a shorted capacitor of polar (Pca21) Hf0.5Zr0.5O2 (001) between W(110) electrodes (8 cation planes thick, ordered alloy, bcc W strained to fit the film, abrupt single-domain model, polarization counted from cubic fluorite, with Ta in place of the metal of the electrode's first plane at its top interface, polarized toward the top interface) was studied in r2SCAN+rVV10 (remark: not checked against measurements), where its zero-field P_z of the mid-film structure (cubic fluorite reference) equals 53.5 μC/cm2, its electric flux density D at mid-thickness of the film equals 53.3 μC/cm2, its out-of-plane strain ε_33 at the film's midplane (reference: bulk at the same in-plane lattice) equals -0.1 % and its average out-of-plane polar cation–anion displacement in the bulk equals 0.29 Å.

Within r2SCAN+rVV10, a t-phase (P42/nmc) HfO₂(100) capacitor with shorted top and bottom Ru(0001) electrodes (8 cation planes thick, clamped to the polar phase's lattice, pseudocubic indices, fourfold axis in the plane along the polar phase's long axis, hcp Ru strained to fit the film, abrupt single-domain model) (remark: not checked against measurements; the electrode is strained by up to 6.4%; the film's middle turned polar) is found to have a zero-field P_z of the mid-film structure (cubic fluorite reference) of 50.7 μC/cm2, an electric flux density D at mid-thickness of the film of 49.7 μC/cm2 and an out-of-plane strain ε_33 at the film's midplane (reference: bulk at the same in-plane lattice) of -0.1 %.

a short-circuited Pt(110)/ZrO₂(001)/Pt(110) capacitor with a monoclinic (P21/c) film (film of 8 cation layers held to the polar phase's cell, 2-fold axis a along the polar phase's long axis, face-centred cubic Pt in-plane strained to the film, abrupt, single domain) was studied in r2SCAN+rVV10 (remark: not checked against measurements; the electrode is strained by up to 5.3%; an electrode reconstructed), where its zero-field P_z of the mid-film structure (cubic fluorite reference) equals 0.7 μC/cm2, its electric flux density D at mid-thickness of the film equals 1.2 μC/cm2 and its out-of-plane strain ε_33 at the film's midplane (reference: bulk at the same in-plane lattice) equals 0.5 %.

a shorted FeCAP made of (001)-oriented Pca21 Hf₀.₅Zr₀.₅O₂ and (100)-oriented, oxygen-terminated RuO₂ electrodes (8 cation planes thick, ordered alloy, rutile RuO2 strained to fit the film, abrupt single-domain model, polarization counted from cubic fluorite, with 1/2 H added for each outermost cation at its top interface, polarized toward the top interface) was studied in r2SCAN+rVV10 (remark: not checked against measurements; an electrode reconstructed), where its zero-field P_z of the mid-film structure (cubic fluorite reference) equals 38.9 μC/cm2 and its out-of-plane strain ε_33 at the film's midplane (reference: bulk at the same in-plane lattice) equals 0.3 %.